Calculated properties

r2SCAN with the coupling to phonons predicts that cubic PtNaH3 in Pm-3m has an electronic heat capacity coefficient γel (r2SCAN functional) of 1.61 mJ/(mol K²).
r2SCAN with the coupling to phonons gives Sr2RhH6 in Fm-3m an electronic heat capacity coefficient γel (r2SCAN functional) of 3.75 mJ/(mol K²).
r2SCAN with the coupling to phonons predicts that Zr7NbGa4 in P-3m1 has an electronic heat capacity coefficient γel (r2SCAN functional) of 27.46 mJ/(mol K²).
r2SCAN with the coupling to phonons predicts that Pt2Si in I4/mmm has an electronic heat capacity coefficient γel (r2SCAN functional) of 2.10 mJ/(mol K²).
r2SCAN with the coupling to phonons gives cubic Tc2TiSc in Fm-3m an electronic heat capacity coefficient γel (r2SCAN functional) of 14.61 mJ/(mol K²).
r2SCAN with the coupling to phonons predicts that orthorhombic Mo2ScB4 in Immm has an electronic heat capacity coefficient γel (r2SCAN functional) of 4.95 mJ/(mol K²).
r2SCAN with the coupling to phonons gives SrPtSb-type PtBaAs an electronic heat capacity coefficient γel (r2SCAN functional) of 6.94 mJ/(mol K²).
r2SCAN with the coupling to phonons predicts that orthorhombic NiZrSb in Pnma has an electronic heat capacity coefficient γel (r2SCAN functional) of 4.36 mJ/(mol K²).
r2SCAN with the coupling to phonons gives cubic AlZnLi2 in F-43m an electronic heat capacity coefficient γel (r2SCAN functional) of 2.86 mJ/(mol K²).
r2SCAN with the coupling to phonons predicts that cubic GaMg3N in Pm-3m has an electronic heat capacity coefficient γel (r2SCAN functional) of 4.25 mJ/(mol K²).
r2SCAN with the coupling to phonons gives tetragonal Rh2YLu in P4/mmm an electronic heat capacity coefficient γel (r2SCAN functional) of 3.99 mJ/(mol K²).
r2SCAN with the coupling to phonons gives Sc4PbCBi in I4mm an electronic heat capacity coefficient γel (r2SCAN functional) of 16.15 mJ/(mol K²).
r2SCAN with the coupling to phonons predicts that hexagonal IrThSi in P63/mmc has an electronic heat capacity coefficient γel (r2SCAN functional) of 21.67 mJ/(mol K²).
r2SCAN with the coupling to phonons gives LiBe2P2 in P-3m1 an electronic heat capacity coefficient γel (r2SCAN functional) of 6.09 mJ/(mol K²).
r2SCAN with the coupling to phonons predicts that BiPdSe in P213 has an electronic heat capacity coefficient γel (r2SCAN functional) of 4.88 mJ/(mol K²).
r2SCAN with the coupling to phonons predicts that tetragonal Rh3H8 in I4/mmm has an electronic heat capacity coefficient γel (r2SCAN functional) of 4.49 mJ/(mol K²).